First-principles data

[derived from G₀W₀@r2SCAN] NbTeI (space group R3m): calculated electronic energy gap Eg in the G0W0 approximation = 1.02 eV